First-principles data

[r2SCAN with spin–orbit coupling] CuHg2GaTe4 (I-42m), electrons (remark: The undoped crystal's own electrons and holes change the coefficient by 10 μV/K or more up to 10¹⁸ per cm³ at 300 K, up to 10¹⁸ at 600 K and up to 10¹⁹ at 900 K, and the second set's often at heavier doping and lower temperature too. Those values hang on the gap, and on giving electrons and holes the same relaxation time. r2SCAN usually makes a gap too narrow): Seebeck coefficient at 300 K (doping 1e+18 per cm³) = -94 μV/K, Seebeck coefficient at 300 K (doping 1e+19 per cm³) = -41 μV/K
[r2SCAN with spin–orbit coupling] cryolite-type Na3AlH6, p-type carriers: Seebeck coefficient at 300 K (doping 1e+18 per cm³) = 602 μV/K, Seebeck coefficient at 300 K (doping 1e+19 per cm³) = 404 μV/K, Seebeck coefficient at 300 K (doping 1e+20 per cm³) = 213 μV/K, Seebeck coefficient at 300 K (doping 1e+21 per cm³) = 68 μV/K
[HSE06 with spin–orbit coupling] Ag1 Cu1 In2 Te4 (I-42m), p-type carriers: Seebeck coefficient at 300 K (doping 1e+18 per cm³) = 428 μV/K, Seebeck coefficient at 300 K (doping 1e+19 per cm³) = 240 μV/K, Seebeck coefficient at 300 K (doping 1e+20 per cm³) = 91 μV/K, Seebeck coefficient at 300 K (doping 1e+21 per cm³) = 27 μV/K
[HSE06 with spin–orbit coupling] Ba1 Ge1 O6 Te1 (P-6c2), n-type conduction: Seebeck coefficient at 300 K (doping 1e+18 per cm³) = -400 μV/K, Seebeck coefficient at 300 K (doping 1e+19 per cm³) = -209 μV/K, Seebeck coefficient at 300 K (doping 1e+20 per cm³) = -72 μV/K
[HSE06 with spin–orbit coupling] Cs1 La1 Te3 Zn1 (Cmcm), p-type carriers: Seebeck coefficient at 300 K (doping 1e+18 per cm³) = 454 μV/K, Seebeck coefficient at 300 K (doping 1e+19 per cm³) = 264 μV/K, Seebeck coefficient at 300 K (doping 1e+20 per cm³) = 118 μV/K, Seebeck coefficient at 300 K (doping 1e+21 per cm³) = 34 μV/K
[HSE06 with spin–orbit coupling] HgCdTe2 (P3m1), electrons: Seebeck coefficient at 300 K (doping 1e+18 per cm³) = -119 μV/K, Seebeck coefficient at 300 K (doping 1e+19 per cm³) = -40 μV/K
[HSE06 with spin–orbit coupling] As2 Se3 (P-3m1), p-type carriers: Seebeck coefficient at 300 K (doping 1e+18 per cm³) = 581 μV/K, Seebeck coefficient at 300 K (doping 1e+19 per cm³) = 384 μV/K, Seebeck coefficient at 300 K (doping 1e+20 per cm³) = 198 μV/K, Seebeck coefficient at 300 K (doping 1e+21 per cm³) = 65 μV/K
[HSE06 with spin–orbit coupling] Ag2CdSiTeS3 (Cm), electrons: Seebeck coefficient at 300 K (doping 1e+18 per cm³) = -289 μV/K, Seebeck coefficient at 300 K (doping 1e+19 per cm³) = -118 μV/K, Seebeck coefficient at 300 K (doping 1e+20 per cm³) = -31 μV/K
[HSE06 with spin–orbit coupling] Mg1 Se2 Zn1 (P-4m2), p-type carriers: Seebeck coefficient at 300 K (doping 1e+18 per cm³) = 543 μV/K, Seebeck coefficient at 300 K (doping 1e+19 per cm³) = 346 μV/K, Seebeck coefficient at 300 K (doping 1e+20 per cm³) = 165 μV/K, Seebeck coefficient at 300 K (doping 1e+21 per cm³) = 55 μV/K
[HSE06 with spin–orbit coupling] Ba5BiSbO2 (P4/mmm), electrons: Seebeck coefficient at 300 K (doping 1e+18 per cm³) = -328 μV/K, Seebeck coefficient at 300 K (doping 1e+19 per cm³) = -150 μV/K, Seebeck coefficient at 300 K (doping 1e+20 per cm³) = -45 μV/K
[r2SCAN with spin–orbit coupling] Cd2 Hg1 S2 Se1 (Cmc21), n-type conduction: Seebeck coefficient at 300 K (doping 1e+18 per cm³) = -206 μV/K, Seebeck coefficient at 300 K (doping 1e+19 per cm³) = -69 μV/K
[HSE06 with spin–orbit coupling] H6 Li2 Pt1 (Fm-3m), p-type carriers: Seebeck coefficient at 300 K (doping 1e+18 per cm³) = 707 μV/K, Seebeck coefficient at 300 K (doping 1e+19 per cm³) = 509 μV/K, Seebeck coefficient at 300 K (doping 1e+20 per cm³) = 317 μV/K, Seebeck coefficient at 300 K (doping 1e+21 per cm³) = 146 μV/K